Simulation summary

* Zn6SSe2Te3 [Pm]: DFT (PBEsol) shortest center-to-vertex distance in the Te coordination polyhedron 2.586 Å, longest Te bond length in the first coordination shell 2.644 Å
* Nb2VPt [P42/mmc], ferromagnetic (001) planes stacked antiferromagnetically: hybrid DFT (HSE06) atomic volume 16.4 Å³/atom